{"formula": "a-InGaO (In:Ga = 2:1)", "case": "In atom (bonded to 5 O; 3.93 Å from the defect) at interstitial H (charge +1; as a hydroxyl; nearest metals In at 2.5 Å, In at 2.7 Å, In at 2.7 Å, In at 2.8 Å and In at 2.9 Å)", "xc": "LAK on r2SCAN geometries", "remark": "such values missed their lab check, which had only other elements; a learned potential made the glass; the sign means little, as η is near 1", "quadrupole coupling C_Q of ¹¹⁵In [MHz]": 158}
{"formula": "amorphous In-Zn oxide (In:Zn = 2:1)", "case": "In atom (bonded to 5 O; 2.48 Å from the defect) at an O vacancy (charge +2; the missing O was bonded to 4 In; nearest metals In at 2.4 Å, In at 2.5 Å, In at 2.5 Å, In at 2.7 Å and Zn at 3.5 Å)", "xc": "r²SCAN", "remark": "such values missed their lab check, which had only other elements; a learned potential made the glass; the sign means little, as η is near 1", "quadrupole coupling C_Q of ¹¹⁵In [MHz]": -234, "field-gradient asymmetry η": 0.96}
{"formula": "amorphous mixed oxide of indium, gallium and zinc in the atomic proportions 2:1:3", "case": "In atom (with a share of the trapped electrons; neighbours O at 2.16, 2.19, 2.25 and 2.35 Å; nearest metal Zn at 2.81 Å; 1.76 Å from the defect) at an O vacancy (charge 0; the missing O was bonded to 2 In and 2 Zn; nearest metals Zn at 1.4 Å, In at 1.8 Å, Zn at 1.9 Å, In at 2.5 Å and In at 3.5 Å)", "xc": "LAK on r2SCAN geometries", "remark": "such values missed their lab check, which had only other elements; a learned potential made the glass", "quadrupole coupling C_Q of ¹¹⁵In [MHz]": -143, "field-gradient asymmetry η": 0.39}
{"formula": "amorphous mixed oxide of indium, gallium and zinc in the atomic proportions 5:1:3", "case": "In atom (with a share of the trapped electrons; neighbours O at 2.17, 2.20, 2.25 and 2.36 Å; nearest metal Ga at 2.66 Å; 4.73 Å from the defect) at an O vacancy holding one H (charge -1; as H on metal; the missing O was bonded to 1 In, 1 Ga and 1 Zn; nearest metals Zn at 1.5 Å, In at 2.1 Å, Ga at 2.5 Å, Zn at 3.3 Å and Zn at 3.4 Å)", "xc": "LAK on r2SCAN geometries", "remark": "such values missed their lab check, which had only other elements; a learned potential made the glass; it may ionize in a larger cell; metals trap two of the electrons, and in HSE06 such forms are almost never as stable as charge +1; the sign means little, as η is near 1", "quadrupole coupling C_Q of ¹¹⁵In [MHz]": -304, "field-gradient asymmetry η": 0.86}
{"formula": "a-InZnO (In:Zn = 1:5)", "case": "In atom (bonded to 6 O at 2.10 to 2.30 Å), defect-free, melt-quenched sample 3", "xc": "r2SCAN with semicore states", "remark": "such values missed their lab check, which had only other elements; a learned potential made the glass", "quadrupole coupling C_Q of ¹¹⁵In [MHz]": 124}
{"formula": "a-InGaO (In:Ga = 1:1)", "case": "In atom (neighbours O at 2.10, 2.11, 2.17, 2.18, 2.19 and 2.21 Å; nearest metal Ga at 3.12 Å; 2.53 Å from the defect) at interstitial H (charge +1; as a hydroxyl; nearest metals In at 2.5 Å, Ga at 2.7 Å, In at 2.7 Å, In at 2.8 Å and Ga at 2.9 Å)", "xc": "r²SCAN", "remark": "such values missed their lab check, which had only other elements; a learned potential made the glass", "quadrupole coupling C_Q of ¹¹⁵In [MHz]": 106, "field-gradient asymmetry η": 0.67}
{"formula": "amorphous mixed oxide of indium, gallium and zinc in the atomic proportions 3:2:1", "case": "In atom (bonded to 4 O and 1 H; to 6 O without the defect; 1.87 Å from the defect) at interstitial H (charge -1; as H on metal; nearest metals Zn at 1.8 Å, In at 1.9 Å, Ga at 2.6 Å, Ga at 3.0 Å and In at 3.0 Å)", "xc": "HSE06 on r2SCAN geometries", "remark": "such values missed their lab check, which had only other elements; a learned potential made the glass; usually not the lowest form at this charge", "quadrupole coupling C_Q of ¹¹⁵In [MHz]": 166}
{"formula": "amorphous mixed oxide of indium, gallium and zinc in the atomic proportions 3:1:1", "case": "In atom (neighbours O at 2.13, 2.13, 2.16, 2.20 and 2.31 Å; H at 2.02 Å; nearest metal Ga at 3.02 Å; 2.02 Å from the defect) at an O vacancy holding one H (charge -1; as H on metal; the missing O was bonded to 4 In; nearest metals In at 2.2 Å, In at 2.3 Å, In at 2.5 Å, In at 2.6 Å and Ga at 3.5 Å)", "xc": "r²SCAN", "remark": "such values missed their lab check, which had only other elements; a learned potential made the glass; it may ionize in a larger cell; metals trap two of the electrons, and in HSE06 such forms are almost never as stable as charge +1", "quadrupole coupling C_Q of ¹¹⁵In [MHz]": 154, "field-gradient asymmetry η": 0.26}
{"formula": "amorphous mixed oxide of indium, gallium and zinc in the atomic proportions 2:1:2", "case": "In atom (bonded to 5 O; 2.96 Å from the defect) at interstitial H (charge -1; as H on metal; nearest metals Zn at 1.7 Å, Zn at 1.8 Å, In at 3.0 Å, Ga at 3.0 Å and In at 3.2 Å)", "xc": "LAK on r2SCAN geometries", "remark": "such values missed their lab check, which had only other elements; a learned potential made the glass; usually not the lowest form at this charge; the sign means little, as η is near 1", "quadrupole coupling C_Q of ¹¹⁵In [MHz]": 192}
{"formula": "amorphous mixed oxide of indium, gallium and zinc in the atomic proportions 2:1:1", "case": "In atom (bonded to 6 O; 2.61 Å from the defect) at two interstitial H from a split H2 (charge 0; as one H on metal and a hydroxyl; the metals nearest to either H are In at 1.7 Å, Zn at 2.5 Å, Ga at 2.6 Å, In at 2.6 Å and Ga at 3.0 Å)", "xc": "LAK on r2SCAN geometries", "remark": "such values missed their lab check, which had only other elements; a learned potential made the glass; the structure isn't a minimum in HSE06; the sign means little, as η is near 1", "quadrupole coupling C_Q of ¹¹⁵In [MHz]": 82}
{"formula": "amorphous InGaZnO4 (cooled at 3 K/ps)", "case": "In atom (bonded to 6 O; to 5 O without the defect; 2.72 Å from the defect) at interstitial H (charge -1; as a hydroxyl; nearest metals Zn at 2.5 Å, In at 2.6 Å, In at 2.7 Å, In at 2.7 Å and In at 2.7 Å)", "xc": "LAK on r2SCAN geometries", "remark": "such values missed their lab check, which had only other elements; a learned potential made the glass; metals trap two of the electrons, and in HSE06 such forms are almost never as stable as charge +1; includes a lasting rearrangement of the glass", "quadrupole coupling C_Q of ¹¹⁵In [MHz]": 179}
{"formula": "a-InZnO (In:Zn = 1:2)", "case": "In atom (bonded to 6 O at 2.00 to 2.48 Å), defect-free, melt-quenched sample 6", "xc": "r2SCAN with semicore states", "remark": "such values missed their lab check, which had only other elements; a learned potential made the glass", "quadrupole coupling C_Q of ¹¹⁵In [MHz]": -360}
{"formula": "amorphous mixed oxide of indium, gallium and zinc in the atomic proportions 2:3:1", "case": "In atom (bonded to 5 O; 3.87 Å from the defect) at an O vacancy holding one H (charge -1; as H on metal; the missing O was bonded to 2 In, 1 Ga and 1 Zn; nearest metals In at 2.1 Å, Zn at 2.1 Å, Ga at 2.3 Å, In at 2.9 Å and Ga at 3.4 Å)", "xc": "HSE06 on r2SCAN geometries", "remark": "such values missed their lab check, which had only other elements; a learned potential made the glass; it may ionize in a larger cell; metals trap two of the electrons, and in HSE06 such forms are almost never as stable as charge +1", "quadrupole coupling C_Q of ¹¹⁵In [MHz]": 204}
{"formula": "amorphous In2O3", "case": "In atom (bonded to 5 O; to 6 O without the defect; 2.66 Å from the defect) at an O vacancy holding one H (charge +1; as H on metal; the missing O was bonded to 4 In; nearest metals In at 1.9 Å, In at 2.2 Å, In at 2.2 Å, In at 2.7 Å and In at 3.4 Å)", "xc": "HSE06 on r2SCAN geometries", "remark": "such values missed their lab check, which had only other elements; a learned potential made the glass", "quadrupole coupling C_Q of ¹¹⁵In [MHz]": 168}
{"formula": "a-InZnO (In:Zn = 5:1)", "case": "In atom (bonded to 6 O at 2.09 to 2.45 Å), defect-free, melt-quenched sample 3", "xc": "r2SCAN with semicore states", "remark": "such values missed their lab check, which had only other elements; a learned potential made the glass", "quadrupole coupling C_Q of ¹¹⁵In [MHz]": -344}
{"formula": "amorphous In-Ga-Zn oxide (In:Ga:Zn = 1:3:2)", "case": "In atom (bonded to 5 O; to 6 O without the defect; 3.68 Å from the defect) at an O vacancy with one H 2.2 Å away (charge -1; as H on metal; the missing O was bonded to 3 Ga; the metals nearest to the vacant site are Ga at 1.6 Å, Ga at 1.6 Å, Ga at 2.5 Å, Ga at 3.2 Å and Ga at 3.3 Å)", "xc": "LAK on r2SCAN geometries", "remark": "such values missed their lab check, which had only other elements; a learned potential made the glass; metals trap two of the electrons, and in HSE06 such forms are almost never as stable as charge +1", "quadrupole coupling C_Q of ¹¹⁵In [MHz]": -419}